Simulation summary

formula; symmetry; functional; frequency of the highest polar LO mode [cm-1]
Mn₃Fe(PO₄)₄; Pm; r²SCAN+U and HSE06; 1221
InTe (indium telluride); R3m; r²SCAN and r²SCAN+rVV10; 206
Ca3SiO4Br2; P-1; r2SCAN meta-GGA; 977
Bi₄MnS₇ (bismuth manganese sulfide); C2/m; r²SCAN+rVV10 and PBEsol+U; 309
InAl₂As₃ (indium aluminum arsenide); Cc; r²SCAN and r²SCAN+rVV10; 384
Hg₃ZrS₂Cl₆; P2₁/c; r²SCAN and r²SCAN+rVV10; 357
Y₂Ag₂Te₃S; Cm; r²SCAN and r²SCAN+rVV10; 299
GaP₃O₉; Cc; r2SCAN meta-GGA; 1342